DFT results

[r2SCAN+rVV10, averaged at 300 K] C₂N₂ (Pbca): mean hole mass = 3.99 mₑ
[r2SCAN, without spin-orbit coupling, averaged at 300 K, over all directions] baddeleyite-type NbON (P2₁/c): mean hole mass = 1.47 mₑ
[r2SCAN+rVV10, averaged at 300 K] AgZnGaTe3 (I-42d): mean hole mass = 0.53 mₑ
[r2SCAN, averaged at 300 K, over all directions] AgAsS2 (R-3): mean hole mass = 1.90 mₑ
[r2SCAN, averaged at 300 K, over all directions] Rb₂PtC₂ (rubidium platinum carbide) (P-3m1): mean hole mass = 0.48 mₑ
[r2SCAN, without spin-orbit coupling, averaged at 300 K, over all directions] Ca12Bi7Ge12SbO48 (R-3): mean hole mass = 6.21 mₑ
[r2SCAN, without spin-orbit coupling, averaged at 300 K, over all directions] MgCu₂SiS₄ (Pmn2₁): mean hole mass = 1.31 mₑ
[r2SCAN, averaged at 300 K, over all directions] Tl₃NbSe₄ (thallium niobium selenide) (I-43m): mean hole mass = 0.78 mₑ
[r2SCAN+rVV10, averaged at 300 K] KLiSi2O5 (P21): mean hole mass = 16.60 mₑ
[r2SCAN, averaged at 300 K, over all directions] BiO2 (C2/c): mean hole mass = 3.08 mₑ
[r2SCAN+rVV10, averaged at 300 K] VCdO₃Cl (Pnma): mean hole mass = 5.61 mₑ
[r2SCAN+rVV10, averaged at 300 K] Zn2SiO4-III (Pnma): mean hole mass = 1.97 mₑ
[r2SCAN+rVV10, averaged at 300 K] SrZrO3 (R3m): mean hole mass = 1.97 mₑ
[r2SCAN, averaged at 300 K, over all directions] GeSiS₄ (P2₁/c): mean hole mass = 2.76 mₑ
[r2SCAN+rVV10, without spin-orbit coupling, averaged at 300 K, over all directions] CdZnSe₂ (cadmium zinc selenide) (P-4m2): mean hole mass = 0.62 mₑ
[r2SCAN+rVV10, averaged at 300 K] MgSbO₂Cl (P2₁/m): mean hole mass = 1.15 mₑ